Computed values

crystal	symmetry	theory	result
HfNb2Ta	P4/mmm	r²SCAN	mean Bader charge (Hf) 0.65 e; mean Bader charge (Ta) -0.17 e; mean Bader charge (Nb) -0.24 e
IrNi2	C2/m	r²SCAN	mean Bader charge (Ni) 0.19 e; mean Bader charge (Ir) -0.38 e
ditin trioxide	C2/m	r2SCAN+rVV10	mean Bader charge (Sn) 1.96 e; mean Bader charge (O) -1.31 e
CuIn5Pd6	Immm	r²SCAN	mean Bader charge (Pd) -0.57 e; mean Bader charge (Cu) 0.19 e; mean Bader charge (In) 0.65 e
Fr2NaMnAs2	Ibam	r2SCAN+rVV10	mean Bader charge (Fr) 0.66 e; mean Bader charge (Na) 0.79 e; mean Bader charge (Mn) 0.83 e; mean Bader charge (As) -1.47 e
C8H8Br2N4O2Re	C2/c	r2SCAN+rVV10	mean Bader charge (Re) 1.57 e; mean Bader charge (C) 0.68 e; mean Bader charge (O) -1.22 e; mean Bader charge (N) -1.34 e; mean Bader charge (H) 0.23 e; mean Bader charge (Br) -0.52 e
Ag2Mg5Sc4	P2/m	r²SCAN	mean Bader charge (Sc) 1.15 e; mean Bader charge (Ag) -2.30 e
CdTcF6	R-3	r²SCAN	mean Bader charge (Cd) 1.58 e; mean Bader charge (Tc) 2.45 e; mean Bader charge (F) -0.67 e